* Zn(OH)2·3H2O (space group Cc): r2SCAN+rVV10 average volume per atom 7 Å3/atom
* Li3VS4 (space group P-43m, cubic): GGA-PBE average volume per atom 27 Å3/atom
* K2MnPdF6 (space group P4/mmm): r2SCAN+U average volume per atom 15 Å3/atom
* BaCdAl (space group Pnma, orthorhombic): r2SCAN+rVV10 average volume per atom 29 Å3/atom
* Ni3SnSi2 (space group Cmc2_1, orthorhombic): GGA-PBE average volume per atom 14 Å3/atom
* Mg2CdSb2 (space group P3m1, trigonal): r²SCAN average volume per atom 26 Å3/atom
* ordered Rb0.5K0.5BrF2 (space group P4/mmm, tetragonal): r²SCAN average volume per atom 22 Å3/atom
* MnCuSb (space group P4/nmm, tetragonal): GGA-PBE average volume per atom 18 Å3/atom